Q: What does PBEsol on HSE06 geometries give for the vacancy neighboring Ge on a lattice site in Si-I (charge -1, spin 3/2, about C3v symmetry, nucleus: Si with 3 Si at 2.36 to 2.37 Å, with the most spin, mean of 3 alike) (remark: the ground state is unsure; the isotropic part lacks core polarization)?
A: The ²⁹Si isotropic hyperfine coupling constant is -129 MHz and the A_dip(²⁹Si) (A∥ = A_iso + 2A_dip) is -11.4 MHz.